Task: estimate the HSE06 on r²SCAN geometries result for an O atom (bonded to 2 In and 1 Zn; 2.84 Å from the defect) at an O vacancy (charge 0; the missing O was bonded to 2 In and 1 Ga; nearest metals Ga at 1.7 Å, In at 2.0 Å, In at 2.5 Å, Zn at 2.9 Å and In at 3.0 Å) in a-InGaZnO4 obtained at a quenching rate of 270 K ps⁻¹ (remark: such values missed their lab check; a learned potential made the glass).
Answer: ¹⁷O quadrupolar coupling constant C_Q 5.04 MHz